Simulation summary

LaCuAl6 (space group P4/mmm); HSE06 (remark: doubtful: it includes the strain energy of another functional's geometry); formation energy -0.3 eV per atom
cubic K7NaSe4 (space group P-43m, cubic); PET-OMAD-S (machine-learned potential); formation energy -1.1 eV per atom
hexagonal CoGeN2 (space group P63/mmc, hexagonal); WC; formation energy 0.1 eV per atom
Ba3As2P4N8O6 (space group P-1); HSE06; formation energy -1.4 eV per atom
ZrGa2Si (space group P4/mmm); HSE06; formation energy -0.4 eV per atom
hexagonal TiW3CN3 (space group P-6m2, hexagonal); PET-OMAD-S (machine-learned potential); formation energy -0.8 eV per atom
orthorhombic Pb3CdTe4 (space group Cmmm, orthorhombic); BEEF-vdW; formation energy -0.4 eV per atom
trigonal W5AlN6 (space group P3m1, trigonal); r²SCAN; formation energy -0.3 eV per atom
cubic Ca2Br3F (space group Pn-3m, cubic); PBEsol; formation energy -2.4 eV per atom
trigonal Na2ThBr6 (space group P-31m, trigonal); LDA; formation energy -1.9 eV per atom
tetragonal Cd4SnS5 (space group I4/mmm, tetragonal); rev-vdW-DF2; formation energy -0.6 eV per atom
monoclinic ScInS3 (space group P21/m, monoclinic); optB88-vdW; formation energy -1.4 eV per atom
MgZn3Se4 (space group Pm); HSE06; formation energy -1.0 eV per atom
hexagonal CaYPt4In2 (space group P-6m2, hexagonal); optB88-vdW; formation energy -0.9 eV per atom
tetragonal Zr2NbAuN (space group P4/mmm, tetragonal); r²SCAN; formation energy -1.0 eV per atom
B2 VRu (space group Pm-3m); PBEsol; formation energy -0.2 eV per atom